- short-circuited NbN(111)/Hf0.5Zr0.5O2(001)/NbN(111) capacitor with a polar Pca2_1 film and Nb-terminated electrodes, 8 cation planes thick, ordered alloy, rock-salt NbN strained to fit the film, abrupt single-domain model, polarization counted from cubic fluorite, at the interface that the polarization points toward: r2SCAN+rVV10 (remark: not checked against measurements; an electrode reconstructed; the film reconstructed here) areal density of Zr(film)–Nb(electrode) contacts 12.6 per nm², minimum Zr(film)–Nb(electrode) interatomic distance d_min 2.95 Å, average Zr(film)–Nb(electrode) contact distance 3.22 Å